Simulation summary

- zinc germanium nitride (ZnGeN2) [P21/c], -1.5% (001) biaxial strain: GGA-PBEsol longest center-to-vertex distance in the Zn coordination polyhedron 2.051 angstrom, relative change in the (001) interplanar spacing 1.110 %